Calculated properties

* α-Al2O3 (R-3c), Br on O's site, net spin 2 μB at charge +3 and 1 μB at charge +2: HISS (remark: one charge is never the lowest (negative U); the spin is unsure; such barriers missed their lab check, and real ones can be far lower) ΔE_b for hole capture, q = +2 (classical, from potential energy curves along the configuration coordinate) 0.03 eV, E_b (Marcus), hole capture, q = +2 0.03 eV
* diamond-cubic Ge (Fd-3m), interstitial C, net spin 1 μB at charge +1 and 0 μB at charge 0: HSE06 (remark: the spin is unsure; from an extrapolated curve; such barriers missed their lab check, and real ones can be far lower) ΔE_b for hole capture, q = 0 (classical, from potential energy curves along the configuration coordinate) 0.00 eV
* beta-Si3N4 (P63/m), vacancy of N next to a vacancy of Si, on the N site with 3 Si neighbours at a mean 1.73 Å, net spin 1 μB at charge 0 and 0 μB at charge -1, in a metastable form at charge -1: DD-r2SCAN (remark: from an extrapolated curve; such barriers missed their lab check, and real ones can be far lower) ΔE_b for hole capture, q = -1 (classical, from potential energy curves along the configuration coordinate) 0.83 eV
* 4H-SiC, complex of H at an interstitial site and a P substitutional on Si, k-type Si site, M = 0 μB (q = +2), M = 1 μB (q = +1), metastable structure at q = +1: DD-r2SCAN (remark: one charge is never the lowest (negative U); it has rearranged away from the named sites; the pair isn't bound at some charges; one vibration describes it poorly; from an extrapolated curve; such barriers missed their lab check, and real ones can be far lower) classical barrier for electron capture at charge state +2 (configuration-coordinate diagram) 0.02 eV, E_b (Marcus), electron capture, q = +2 0.02 eV, E_b (Marcus), hole capture, q = +1 0.48 eV